Task: estimate the rev-vdW-DF2 result for PtCl2* on Si-terminated PtSi(011) (setting with b < a < c).
Answer: shortest Pt-Si distance (adsorbate Pt, surface Si) 2.23 Å, shortest bond from adsorbate Pt to surface Pt 2.85 Å, shortest Cl-Si distance (adsorbate Cl, surface Si) 2.16 Å and longest Pt–Cl bond in the adsorbed species 2.79 Å